Simulation summary

Compound	Case	Functional	Static k value perpendicular to the c-axis at fixed strain	Static relative permittivity ε_r along c at constant strain
wurtzite AlN with 16.7% Er on the cation sublattice	zero stress, one Al₄₀Er₈N₄₈ special quasirandom structure (SQS)	r2SCAN meta-GGA	8.90	11.05